DFT results

Compound & System & Theory & Result \\
\hline
B4 ZnO & Al-Li pair (Al_Zn–Li_Zn), charge 0, Cs symmetry, local vibrational mode: the 6th highest of 10, in a phonon gap & DFT-r2SCAN & mode kinetic energy fraction on O at 1.96 Å from the defect Li atom (higher value of 2 such neighbors) 0.04; KE(O)/KE(mode) for O at 1.96 Å from defect Li (lower ratio of 2 such atoms) 0.04; KE(O)/KE(mode) for O at 1.80 Å from defect Al (lower ratio of 2 such atoms) 0.03; inclination to the c axis of the motion of the lithium atom in the defect 36 deg \\
4H-SiC & C-C pair (Cᵢ–Cᵢ), 4H polytype, charge +1, Cs symmetry, local vibrational mode: the 2nd highest of 4, shared by the defect's C and C & DFT-r2SCAN & mode kinetic energy fraction on the second of the defect's two C atoms 0.41; proportion of the vibrational mode's kinetic energy localised on one carbon atom 1.43 Å from the defect's carbon 0.31; proportion of the vibrational mode's kinetic energy localised on one carbon atom 1.39 Å from the defect's carbon 0.14; fraction of the mode's kinetic energy on one of the two C atoms of the defect 0.12; polar angle θ of the displacement relative to c (other C of the two in the defect) 51 deg \\
wurtzite GaN & B-Sc pair (B_Ga–Sc_Ga), charge 0, Cs symmetry, local vibrational mode: the 6th highest of 6, mainly a stretch of N-B, in a phonon gap & DFT-r2SCAN & kinetic energy distribution (KED) fraction for the B atom in the defect 0.52; normalized kinetic energy distribution (KED) weight in the mode for a neighboring N atom 1.75 Å away from the defect's B 0.10; normalized kinetic energy distribution (KED) weight in the mode for a neighboring N atom 1.61 Å away from the defect's B 0.07; normalized kinetic energy distribution (KED) weight in the mode for a neighboring N atom 1.65 Å away from the defect's B 0.06; normalized kinetic energy distribution (KED) weight in the mode for a neighboring N atom 1.64 Å away from the defect's B 0.06; fraction of the mode's kinetic energy on a nearby Sc atom 0.02 \\
Ge-I & Ga-Li pair (Ga_Ge–Liᵢ), at the measured lattice, charge 0, C3v symmetry, local vibrational mode: the 2nd highest of 2, 2-fold degenerate & DFT-r2SCAN & kinetic energy distribution (KED) fraction for the Li atom in the defect 0.79; squared amplitude of the normalized mass-weighted eigenvector on a Ge atom 2.56 Å from the defect Li, largest of 3 such values 0.05; 2nd largest fractional contribution to the mode kinetic energy among the 3 Ge neighbours 2.56 Å away from the Li of the defect 0.05; kinetic energy fraction of the mode localised on the 3rd largest contributor of the 3 Ge neighbours at 2.56 Å from the defect Li 0.05 \\